reaction 3 Ni(s) + SiH4(g) → Ni3Si(s) + 2 H2(g) / r2SCAN+rVV10//rev-vdW-DF2 (remark: not checked against measurements) / electronic energy change of the reaction, ΔE -1.96 eV / Gibbs reaction energy at 200 °C, all gases at 1 bar each -2.50 eV / Gibbs reaction energy at 300 °C, all gases at 1 bar each -2.59 eV / Gibbs reaction energy at 400 °C, all gases at 1 bar each -2.70 eV
amorphous In-Zn oxide (In:Zn = 2:1), In atom (bonded to 5 O; 3.91 Å from the defect) at interstitial H (charge -1; as H on metal; nearest metals Zn at 1.7 Å, In at 2.1 Å, In at 3.0 Å, Zn at 3.3 Å and In at 3.9 Å) / LAK on r2SCAN geometries (remark: such values missed their lab check, which had only other elements; a learned potential made the glass; usually not the lowest form at this charge) / ¹¹⁵In nuclear quadrupole coupling constant (C_Q) -170 MHz
near-interface O vacancy with incorporated H in the HfSiO4/Si(001) stack, located 0.4 Å into the amorphous HfSiO4 film from interface 1, the upper (001) silicon surface / HSE06 (remark: one site in one model) / net spin magnetic moment in charge state +1 0.00 μ_B / minimum bond length at the H atom (H–Si bond), charge state +1 1.540 Å / atomic charge of H in the intrinsic atomic orbital basis, charge state +1 -0.20 e
Se vacancy (V_Se) close to the interface between amorphous Al2O3 and the underlying monolayer WSe2, monolayer WSe2 side of interface 1, 1.6 Å in, site with 3 W neighbours / HISS (remark: one site in one model; includes a wider rearrangement of the stack; the same calculation in HSE06 missed its lab check) / U_eff (q = -1) 0.77 eV
amorphous InGaZnO4 with 6.9 OH per nm², B atom (in BCl; bonded to Cl, and to 2 O of the surface) of the adsorbed product of the step O-H* + O-BCl2* → (O)2BCl* + HCl (earlier: BCl3 binds at O-H and loses Cl as HCl), coverage 0.86 per nm² / r2SCAN+rVV10 (remark: one small patch, and a learned potential made the glass; the surface is metastable, as it has a lower form; the product may have lower forms) / B-Cl bond distance 1.83 Å / shortest adsorbate–surface B–O distance 1.35 Å / longest B–O bond length to the surface 1.36 Å / vertical position with respect to the top non-H surface atom prior to adsorption 0.2 Å
H–Si(100)(2×1) with one Si–H bond per dimer atom, band of the bend of SiH bonded to three Si (the higher in wavenumber of 2 such; one mode per cell) at the reacting site after the step Si-H* + Ir(acac)3 → Si-Ir(acac)2* + Hacac, supercell cross-section 1.2 nm² / rev-vdW-DF2 (remark: the product may have lower forms) / vibrational frequency in the harmonic approximation 653 1/cm
amorphous phase of La2O3, reaction La-O + HCl → La-Cl + H-O of one molecule with one La-O bond, La–O bond length 2.33 Å (one bond, chosen for a low-energy TS), attacked La 5-fold coordinated by O, leaving O 3-fold coordinated by La, bond angles 104° and 141° relative to the reacting bond, structure without the molecule, before it comes / r2SCAN+rVV10 (remark: a learned potential made the glass) / q_Bader(attacked La) 2.06 e / QTAIM charge of the leaving O atom -1.37 e
the reaction CO2* → CO* + O* on Ru(10-15) precovered with 8.9 O per nm², 1.35 nm² cell / optB88-vdW//rev-vdW-DF2 (remark: not checked against measurements; the layer rearranges into a higher form than its reference, and a lower one may exist; the search may have missed a lower arrangement of the layer) / energy change of the surface reaction, each species adsorbed on its own 0.16 eV
alpha-quartz SiO2 in P3221, Ge on Si's site next to Sn on Si's site, charge -1, spin 1/2, about C1 symmetry, nucleus: Ge with 4 O at 1.71 to 1.75 Å, part of the defect, 3.0 Å from the atom with the most spin / HSE06 (remark: a lower, rearranged state exists) / germanium-73 quadrupole coupling constant (QCC) 39.5 MHz / quadrupole asymmetry parameter 0.42 / spin density integrated over the atom's Voronoi cell 0.015 electrons / s contribution to the site's PAW-sphere spin magnetisation -0.001 electrons / l = 1 component of the spin population in the atom's PAW sphere -0.006 electrons
an O vacancy with added S near the interface of amorphous HfO2 on amorphous SiO2, 0.3 Å into the amorphous HfO2 from interface 1 / HSE06 (remark: one site in one model; a lower structure may be missing; not checked against measurements) / energy gain on capture of a free S atom (positive if bound), Fermi level at the centre of the a-HfO2 gap 3.95 eV
polar orthorhombic HfO2 in No. 29, nearest-neighbor C_O–Y_Hf pair, charge 0, spin 1/2, on the O site with 4 Hf at a mean 2.18 Å, about C1 symmetry, nucleus: Y with 7 O at 2.16 to 3.00 Å and 1 C at 2.59 Å, part of the defect, 2.59 Å from the atom with the most spin / DD-PBE0 on HSE06 geometries (remark: the electron may be partly the host's own; the isotropic part lacks core polarization) / isotropic part of the ⁸⁹Y hyperfine tensor -10.5 MHz / anisotropic ⁸⁹Y hyperfine parameter b (A∥ = a + 2b) -2.89 MHz
bulk CdTe (F-43m) in which 3.12% of the tellurium sites are occupied by iodine (impurity density 4.5×10²⁰ cm⁻³), periodically repeated neutral impurity, at the pure host's r2SCAN+rVV10 lattice constants, SOC not included / TASK on r2SCAN geometries (remark: the same calculation in HSE06 missed its lab check) / computed Δ(EC − EV) on doping for the host-like band edges -0.010 eV
uncovered (110) surface of TiO2 with the rutile structure, ordered monolayer of the thiol C12H10S (R-SH → RS* + H*, R = biphenyl-4-yl, H* on a surface anion), 5.23 × 10¹⁴ molecules/cm², 2 per cell / optB88-vdW on rev-vdW-DF2 geometries (remark: not checked against measurements; sensitive to the slab's thickness; not every molecule is bonded to the surface; protons moved, so the layer isn't quite the equation's product) / per-molecule reaction energy ΔEr (from the uncoated surface and gaseous reactant, ΔEr < 0 favorable) -1.37 eV
amorphous indium gallium zinc oxide with an atomic ratio of In:Ga:Zn = 1:3:2, Zn atom (neighbours O at 1.88, 1.92 and 1.93 Å; nearest metal Zn at 2.80 Å; 2.32 Å from the defect) at an O vacancy with one H 4.2 Å away (charge 0; as H on metal; the missing O was bonded to 2 In and 1 Ga; the metals nearest to the vacant site are Ga at 1.9 Å, Zn at 1.9 Å, Zn at 2.3 Å, In at 3.1 Å and Ga at 3.8 Å) / r2SCAN (remark: not checked against measurements; a learned potential made the glass; the isotropic part lacks core polarization; this form is never the stable one in HSE06) / isotropic HFCC of ⁶⁷Zn 16.4 MHz / principal ⁶⁷Zn hyperfine coupling constant of smallest magnitude 13.5 MHz / principal value of A(⁶⁷Zn) with the second-largest magnitude 15.2 MHz / ⁶⁷Zn HFC tensor principal value of greatest magnitude 20.5 MHz
a parallel bilayer of GaSe-type AlS on GaS in AbbA BccB stacking, sites lettered from the bottom, anions in capitals, strained to a common lattice / rev-vdW-DF2 (remark: not checked against measurements) / interlayer spacing d (between the facing atomic planes) 3.156 Å / electrostatic potential jump from the vacuum below to the vacuum above 24.3 mV / in-plane rigid-layer mode frequency 18.2 1/cm / rigid-layer breathing mode frequency 35.6 1/cm
Si–Si bond cleavage in SiF3-Si(SiH3)(GeH3)2 (SiGe cluster model) by H2O in aqueous solution, associative pathway in pure water, 3 extra explicit H2O / r2SCAN-D4/SMD//B3LYP-D4 (remark: this method missed its lab check) / overall free-energy barrier ΔG‡ (25 °C, largest climb from the reactants or any earlier minimum) 66.4 kJ/mol / per-bond log10 TST rate (rate in s⁻¹) in water alone at T = 25 °C 1.2